Calculated properties

r2SCAN+rVV10 run on plumbous oxide (Aem2, No. 39) finished: shallow-donor binding energy in the hydrogenic effective-mass approximation = 5.0 meV, donor Bohr radius = 34.4 angstrom, total (electronic + ionic) dielectric constant ε0 for screening of a point charge = 45.1
r2SCAN run on red lead (Pb3O4) finished: shallow-donor binding energy in the hydrogenic effective-mass approximation = 28.5 meV, donor Bohr radius = 16.3 angstrom, total (electronic + ionic) dielectric constant ε0 for screening of a point charge = 15.6
r2SCAN+rVV10 run on spinel cadmium indium selenide finished: shallow-donor binding energy in the hydrogenic effective-mass approximation = 5.0 meV, donor Bohr radius = 100.3 angstrom, total (electronic + ionic) dielectric constant ε0 for screening of a point charge = 14.2
r2SCAN+rVV10 run on Li2NaAs (Fm-3m, No. 225) finished: shallow-donor binding energy in the hydrogenic effective-mass approximation = 23.9 meV, donor Bohr radius = 20.6 angstrom, total (electronic + ionic) dielectric constant ε0 for screening of a point charge = 14.4
r2SCAN run on HfGe3O8 (P2/c, No. 13) finished: shallow-donor binding energy in the hydrogenic effective-mass approximation = 28.1 meV, donor Bohr radius = 15.8 angstrom, total (electronic + ionic) dielectric constant ε0 for screening of a point charge = 16.0
r2SCAN+rVV10 run on Zn5S3F4 (P-4m2, No. 115) finished: shallow-donor binding energy in the hydrogenic effective-mass approximation = 76.8 meV, donor Bohr radius = 12.2 angstrom
r2SCAN run on β-SnF2 (P212121) finished: shallow-donor binding energy in the hydrogenic effective-mass approximation = 151.1 meV, donor Bohr radius = 4.1 angstrom, total (electronic + ionic) dielectric constant ε0 for screening of a point charge = 13.5
r2SCAN run on Cd5Be2O7 (Cc) finished: shallow-donor binding energy in the hydrogenic effective-mass approximation = 30.2 meV, donor Bohr radius = 22.2 angstrom, total (electronic + ionic) dielectric constant ε0 for screening of a point charge = 10.7
r2SCAN+rVV10 run on AcLaO2S (P3m1, No. 156) finished: shallow-donor binding energy in the hydrogenic effective-mass approximation = 60.9 meV, donor Bohr radius = 7.9 angstrom, total (electronic + ionic) dielectric constant ε0 for screening of a point charge = 15.0
PBEsol run on SnZnF4 (C2/c, No. 15) finished: shallow-donor binding energy in the hydrogenic effective-mass approximation = 27.0 meV, donor Bohr radius = 11.5 angstrom, total (electronic + ionic) dielectric constant ε0 for screening of a point charge = 23.6
r2SCAN+rVV10 run on In4ZnCdSe4S4 (P-4, No. 81) finished: shallow-donor binding energy in the hydrogenic effective-mass approximation = 28.1 meV, donor Bohr radius = 26.8 angstrom, total (electronic + ionic) dielectric constant ε0 for screening of a point charge = 9.6
r2SCAN run on Li2Zn2GaAlAs4 (I-42m) finished: shallow-donor binding energy in the hydrogenic effective-mass approximation = 6.6 meV, donor Bohr radius = 78.7 angstrom, total (electronic + ionic) dielectric constant ε0 for screening of a point charge = 13.9
r2SCAN run on cubic perovskite strontium metagermanate finished: shallow-donor binding energy in the hydrogenic effective-mass approximation = 7.14 meV, donor Bohr radius = 49.8 angstrom, total (electronic + ionic) dielectric constant ε0 for screening of a point charge = 20.4
r2SCAN run on SrSiN2 (P2_1/c, No. 14) finished: shallow-donor binding energy in the hydrogenic effective-mass approximation = 39.9 meV, donor Bohr radius = 12.5 angstrom, total (electronic + ionic) dielectric constant ε0 for screening of a point charge = 14.5
r2SCAN+rVV10 run on MgSr4Te5 (R-3m, No. 166) finished: shallow-donor binding energy in the hydrogenic effective-mass approximation = 47.5 meV, donor Bohr radius = 12.0 angstrom, total (electronic + ionic) dielectric constant ε0 for screening of a point charge = 12.5
r2SCAN run on Sn11Ba9O30 (P1, No. 1) finished: shallow-donor binding energy in the hydrogenic effective-mass approximation = 8.2 meV, donor Bohr radius = 41.3 angstrom, total (electronic + ionic) dielectric constant ε0 for screening of a point charge = 21.3
r2SCAN+rVV10 run on sodium bismuth disulfide (Cmme, No. 67) finished: shallow-donor binding energy in the hydrogenic effective-mass approximation = 1.7 meV, donor Bohr radius = 67.4 angstrom, total (electronic + ionic) dielectric constant ε0 for screening of a point charge = 64.6
r2SCAN run on indium(II) sulfide (Pnnm, No. 58) finished: shallow-donor binding energy in the hydrogenic effective-mass approximation = 36.9 meV, donor Bohr radius = 14.4 angstrom, total (electronic + ionic) dielectric constant ε0 for screening of a point charge = 13.4
r2SCAN run on NaLaRuH6 (F-43m) finished: shallow-donor binding energy in the hydrogenic effective-mass approximation = 104.44 meV, donor Bohr radius = 6.1 angstrom, total (electronic + ionic) dielectric constant ε0 for screening of a point charge = 11.9
r2SCAN run on YPb2SbO6 (C2, No. 5) finished: shallow-donor binding energy in the hydrogenic effective-mass approximation = 2.1 meV, donor Bohr radius = 53.0 angstrom, total (electronic + ionic) dielectric constant ε0 for screening of a point charge = 66.9
r2SCAN run on Nb3Ra2CsO10 (P4/mmm, No. 123) finished: shallow-donor binding energy in the hydrogenic effective-mass approximation = 1.96 meV, donor Bohr radius = 32.2 angstrom, total (electronic + ionic) dielectric constant ε0 for screening of a point charge = 142.5
r2SCAN+rVV10 run on MgCaTeSe (R3m, No. 160) finished: shallow-donor binding energy in the hydrogenic effective-mass approximation = 36.0 meV, donor Bohr radius = 13.9 angstrom, total (electronic + ionic) dielectric constant ε0 for screening of a point charge = 14.4
r2SCAN run on Sc4Au3AgO8 (R-3m, No. 166) finished: shallow-donor binding energy in the hydrogenic effective-mass approximation = 76.4 meV, donor Bohr radius = 6.8 angstrom, total (electronic + ionic) dielectric constant ε0 for screening of a point charge = 13.2
r2SCAN run on Si15C17 (P-42m, No. 111) finished: shallow-donor binding energy in the hydrogenic effective-mass approximation = 52.5 meV, donor Bohr radius = 14.0 angstrom, total (electronic + ionic) dielectric constant ε0 for screening of a point charge = 9.7
r2SCAN run on In2Mg3P4 (P-42c, No. 112) finished: shallow-donor binding energy in the hydrogenic effective-mass approximation = 9.3 meV, donor Bohr radius = 55.8 angstrom, total (electronic + ionic) dielectric constant ε0 for screening of a point charge = 13.9
r2SCAN+rVV10 run on Ac2O2S (P-3m1) finished: shallow-donor binding energy in the hydrogenic effective-mass approximation = 42.91 meV, donor Bohr radius = 12.0 angstrom, total (electronic + ionic) dielectric constant ε0 for screening of a point charge = 13.9
r2SCAN run on Zn2HgSi3As6 (I2_12_12_1, No. 24) finished: shallow-donor binding energy in the hydrogenic effective-mass approximation = 4.8 meV, donor Bohr radius = 100.4 angstrom, total (electronic + ionic) dielectric constant ε0 for screening of a point charge = 14.8
r2SCAN+rVV10 run on SnBi3K3S8 (R-3m, No. 166) finished: shallow-donor binding energy in the hydrogenic effective-mass approximation = 23.3 meV, donor Bohr radius = 15.2 angstrom, total (electronic + ionic) dielectric constant ε0 for screening of a point charge = 21.1
r2SCAN run on In3YS6 (P2_1/m, No. 11) finished: shallow-donor binding energy in the hydrogenic effective-mass approximation = 8.14 meV, donor Bohr radius = 44.1 angstrom, total (electronic + ionic) dielectric constant ε0 for screening of a point charge = 20.0
r2SCAN run on CuYSeS (P3m1, No. 156) finished: shallow-donor binding energy in the hydrogenic effective-mass approximation = 102.9 meV, donor Bohr radius = 4.9 angstrom, total (electronic + ionic) dielectric constant ε0 for screening of a point charge = 14.2
r2SCAN run on Ga27As26N (P1, No. 1) finished: shallow-donor binding energy in the hydrogenic effective-mass approximation = 3.7 meV, donor Bohr radius = 138.5 angstrom, total (electronic + ionic) dielectric constant ε0 for screening of a point charge = 14.1
r2SCAN run on GaCdHgAgS4 (Pc, No. 7) finished: shallow-donor binding energy in the hydrogenic effective-mass approximation = 15.5 meV, donor Bohr radius = 40.5 angstrom, total (electronic + ionic) dielectric constant ε0 for screening of a point charge = 11.5